First-principles data

At the r2SCAN meta-GGA level, Ni_i at the threading screw dislocation (b = c) in GaN (P6₃mc, no. 186) (b = [0001], line direction [0001], lowest-energy core found, one defect every 10.4 Å along the line) (remark: not checked against measurements) shows a +1/0 charge-state transition energy at the dislocation core, referenced to the bulk valence band edge of 1.36 eV, a 0/-1 charge-state transition energy at the dislocation core, referenced to the bulk valence band edge of 2.06 eV, a charge transition level ε(+2/+1) in the bulk, relative to the VBM of 0.76 eV and a charge transition level ε(+1/0) in the bulk, relative to the VBM of 1.49 eV.
According to r2SCAN meta-GGA, interstitial B at the perfect screw dislocation in Si (Fd3̄m, no. 227) (Burgers vector 1/2⟨110⟩, line along ⟨110⟩, core structure: glide set, reconstructed with a double period, one defect per 15.4 Å of line) (remark: not checked against measurements) has a charge transition level ε(+1/-1) in the bulk, relative to the VBM of 0.64 eV.